Mo monomer on a monolayer of Nb strained pseudomorphically to Ta(110) by RPBE (remark: not checked against measurements; the added element's arrangement is assumed) → ΔE_hop, easy direction 0.406 eV
lone Mo adatom on the bare (010) face of NiSi (space group No. 62 in the Pnma setting, b shortest) by rev-vdW-DF2 (remark: the same calculation in r2SCAN+rVV10 missed its lab check on barriers; the thin slab distorts; the surface is metastable, as it has a lower form) → ΔE_hop, easy direction 2.069 eV
lone Rh adatom on an Sb-doped Rh(111) surface (1/4 of top-layer sites substituted) by RPBE (remark: not checked against measurements; the added element's arrangement is assumed) → ΔE_hop, easy direction 0.135 eV
single W adatom on Cu(100) with In in a quarter of its top layer by r²SCAN+rVV10 (remark: not checked against measurements; the adatom is metastable, as it's lower once it enters or rearranges the surface; it may sink or react before it hops; functionals disagree on its spin; the added element's arrangement is assumed) → ΔE_hop, easy direction 0.467 eV, surface exchange barrier 0.000 eV
a single H adatom on Ni(100) by RPBE (remark: the same calculation in r2SCAN+rVV10 missed its lab check on barriers) → ΔE_hop, easy direction 0.069 eV
lone Mo adatom on an Sn-doped Mo(110) surface (1/4 of top-layer sites substituted) by RPBE (remark: not checked against measurements; the added element's arrangement is assumed) → ΔE_hop, easy direction 1.510 eV, surface exchange barrier 1.857 eV
single Ru adatom on Co(0001) with Al in a quarter of its top layer by r²SCAN+rVV10 (remark: not checked against measurements; the added element's arrangement is assumed) → ΔE_hop, easy direction 0.767 eV
a single N adatom on bare θ-TaN(0001), ending in Ta by r²SCAN+rVV10 (remark: this method missed its lab check on barriers; the slab's magnetism may be an artefact) → ΔE_hop, easy direction 0.468 eV
single Mo adatom on Ru(0001) with Pd in a quarter of its top layer by r²SCAN+rVV10 (remark: not checked against measurements; the added element's arrangement is assumed) → ΔE_hop, easy direction 1.589 eV
lone Ir adatom on an Ta-doped Ir(111) surface (1/4 of top-layer sites substituted) by RPBE (remark: not checked against measurements; the added element's arrangement is assumed) → ΔE_hop, easy direction 0.637 eV
a single Mo adatom on W(110) with Mo in a quarter of its top layer by r²SCAN+rVV10 (remark: not checked against measurements; the added element's arrangement is assumed) → ΔE_hop, easy direction 0.817 eV
fluorine adatom on graphene by r²SCAN+rVV10 (remark: this method missed its lab check on barriers) → ΔE_hop, easy direction 0.308 eV